1. LiAgAl intermetallic [P3m1, no. 156]: r2SCAN Ag 4d orbital occupancy per atom 9.8, E_F-referenced center of mass of the occupied Ag 4d partial DOS -5.81 eV, Al 3p orbital occupancy per atom 2.7, E_F-referenced center of mass of the occupied Al 3p partial DOS -3.15 eV
2. magnesium hafnium zirconium nitride (Mg3HfZr2N6) [C2/m, no. 12]: r2SCAN Hf 5d orbital occupancy per atom 2.0, Hf 5d-band center vs. VBM (occupied states) -3.20 eV, Zr 4d orbital occupancy per atom 2.1, Zr 4d-band center vs. VBM (occupied states) -3.16 eV, N 2p orbital occupancy per atom 4.5, N 2p-band center vs. VBM (occupied states) -2.39 eV
3. calcium aluminum titanium oxide (Ca2AlTiO6) [P2_1/c, no. 14]: r2SCAN Al 3p orbital occupancy per atom 0.6, E_F-referenced center of mass of the occupied Al 3p partial DOS -3.77 eV, Ti 3d orbital occupancy per atom 2.0, E_F-referenced center of mass of the occupied Ti 3d partial DOS -3.18 eV, O 2p orbital occupancy per atom 5.1, E_F-referenced center of mass of the occupied O 2p partial DOS -2.15 eV
4. EuPtCd [Pnma]: r2SCAN Cd 4d orbital occupancy per atom 9.9, E_F-referenced center of mass of the occupied Cd 4d partial DOS -9.07 eV
5. palladium bismuth selenide (Pd8Bi2Se) [Immm, no. 71]: r2SCAN Se 4p orbital occupancy per atom 4.2, E_F-referenced center of mass of the occupied Se 4p partial DOS -5.65 eV
6. C12H8Br2FeN4 [Pnnm, no. 58]: r²SCAN+rVV10 Fe 3d orbital occupancy per atom 6.2, Fe 3d-band center vs. VBM (occupied states) -3.28 eV, C 2p orbital occupancy per atom 2.4, C 2p-band center vs. VBM (occupied states) -6.34 eV, N 2p orbital occupancy per atom 3.4, N 2p-band center vs. VBM (occupied states) -5.21 eV
7. thallium silver scandium chloride (TlAgScCl6) [C2, no. 5]: r²SCAN+rVV10 Cl 3p orbital occupancy per atom 5.4, Cl 3p-band center vs. VBM (occupied states) -2.29 eV
8. Ti2RuCu intermetallic [P4/mmm, no. 123]: r2SCAN Ti 3d orbital occupancy per atom 2.9, E_F-referenced center of mass of the occupied Ti 3d partial DOS -2.21 eV, Ru 4d orbital occupancy per atom 7.4, E_F-referenced center of mass of the occupied Ru 4d partial DOS -2.97 eV, Cu 3d orbital occupancy per atom 9.6, E_F-referenced center of mass of the occupied Cu 3d partial DOS -3.61 eV